compound  space group  case  method  remark  mean outward shift of the defect site's first shell of neighbours [Å]  largest shift of a host atom [Å]
Zn4CdMg3O8  #156  point defect Zn_Mg[0] (site 2 of 3), 48-atom simulation cell  DFT-r2SCAN  -  0.010  0.017
WGaInO6  #113  point defect Ga_W[0], 36-atom simulation cell  DFT-r2SCAN  -  0.046  0.113
CdBa2Sb2  #72  point defect Va_Cd[0], 30-atom simulation cell  DFT-r2SCAN  -  0.124  0.312
Y3ZnGa3Ge2  P31m  neutral Ge vacancy, 27-atom cell  DFT-r2SCAN  -  -0.056  0.115
PtGeTe  #29  point defect Te_Ge[0], 24-atom simulation cell  DFT-r2SCAN  -  0.107  0.194
La2NiGeO6  C2/m  neutral La vacancy, 30-atom cell  DFT-r2SCAN  not the ground state  0.253  0.339
Cd5MgTe6  #3  point defect Mg_Cd[0] (site 1 of 3), 24-atom simulation cell  DFT-r2SCAN  -  -0.035  0.039
In3WTi4  #123  point defect W_In[0] (13-fold site), 32-atom simulation cell  DFT-r2SCAN  -  -0.076  0.134